Computed values

With HSE, we obtain for sapphire (Al₂O₃) a HSE06 bulk modulus of 258 GPa, a HSE06 shear modulus G of 164 GPa and a Young's modulus calculated with HSE06 of 406 GPa. Experimentally, it has a bulk modulus of 253 GPa (corundum, isothermal, ruby, powder XRD), a shear modulus of 145 GPa (ceramic, 99.8% alumina, sintered, not fully dense, sonic method) and a Young's modulus of 380 GPa (α).
With HSE, we obtain for PdGa5Al3O14 in P1 a HSE06 bulk modulus of 231 GPa, a HSE06 shear modulus G of 113 GPa and a Young's modulus calculated with HSE06 of 292 GPa.
With HSE, we obtain for LuHf₂ZrN₅ in #63 a HSE06 bulk modulus of 222 GPa, a HSE06 shear modulus G of 125 GPa and a Young's modulus calculated with HSE06 of 316 GPa.
With HSE, we obtain for iron pyrite (FeS₂) a HSE06 bulk modulus of 132 GPa, a HSE06 shear modulus G of 139 GPa and a Young's modulus calculated with HSE06 of 309 GPa. Experiment gives FeS2 (Pa-3) a bulk modulus of 143 GPa (pyrite, from single-crystal elastic constants), a shear modulus of 132.5 GPa (pyrite) and a Young's modulus of 286.8 GPa (pyrite, 298 K, average value).
With HSE, we obtain for BeGaAlGeN₄ in #82 a HSE06 bulk modulus of 208 GPa, a HSE06 shear modulus G of 135 GPa and a Young's modulus calculated with HSE06 of 334 GPa.
With HSE, we obtain for ZrTaVIr₃Sn₂Bi in #8 a HSE06 bulk modulus of 176 GPa, a HSE06 shear modulus G of 71 GPa and a Young's modulus calculated with HSE06 of 188 GPa.
With HSE, we obtain for MgAl₂O₄ in #91 a HSE06 bulk modulus of 213 GPa, a HSE06 shear modulus G of 131 GPa and a Young's modulus calculated with HSE06 of 326 GPa. When MgAl2O4 (spinel, Fd-3m) is measured, the bulk modulus is 196 GPa, the shear modulus is 110 GPa (298 K) and the Young's modulus is 237.9 GPa (ceramic, about 5% porosity, sintered).